Calculated properties

Na3La2ScTe6 in No. 12
functional: r²SCAN+rVV10
Te 5s-band center vs. VBM (occupied states): -9.98 eV
tellurium 5p occupation number per atom: 4.8
Te 5p-band center vs. VBM (occupied states): -1.57 eV

TlMnSbCl6 in No. 149
functional: r²SCAN+U+rVV10
Sb 5s-band center vs. VBM (occupied states): -7.19 eV
antimony 5p occupation number per atom: 1.9
chlorine 3p occupation number per atom: 5.5
Cl 3p-band center vs. VBM (occupied states): -2.63 eV

Rb3NaU3S8 in R-3m
functional: r²SCAN+rVV10
S 3p-band center vs. VBM (occupied states): -2.82 eV

TlCu2ICl2 in No. 11
functional: r²SCAN+rVV10
I 5p-band center vs. VBM (occupied states): -3.30 eV
chlorine 3p occupation number per atom: 5.5
Cl 3p-band center vs. VBM (occupied states): -3.55 eV

KLiPbSe2 in No. 12
functional: r²SCAN+rVV10
Se 4p-band center vs. VBM (occupied states): -1.46 eV

CaAgIn2Br5 in No. 36
functional: r²SCAN+rVV10
Br 4p-band center vs. VBM (occupied states): -2.98 eV

SrAg2PbBr6 in R-3
functional: r²SCAN+rVV10
Br 4p-band center vs. VBM (occupied states): -2.16 eV

AuAsSe4 in P-1
functional: r²SCAN+rVV10
Se 4p-band center vs. VBM (occupied states): -2.52 eV